[r²SCAN+SOC] NbRhPtZn in No. 119, neutral point defect Zn(Pt), periodic cell with 32 atoms: mean density of states in a window of roughly ±0.4 eV centred on E_F = 0.450 states/eV per atom
[PBEsol] ScHf₂Co₄Si₄ in No. 12, neutral point defect V(Hf), periodic cell with 33 atoms (remark: doubtful: it relaxed to a cell whose proportions differ from the given one's by over 8%): mean density of states in a window of roughly ±0.4 eV centred on E_F = 0.700 states/eV per atom
[AM05] MgTi4InC2 in P-6m2, Au substituting for Mg, 1 in 4: mean density of states in a window of roughly ±0.4 eV centred on E_F = 0.604 states/eV per atom
[PBEsol] InAl₂C in No. 194: mean density of states in a window of roughly ±0.4 eV centred on E_F = 0.177 states/eV per atom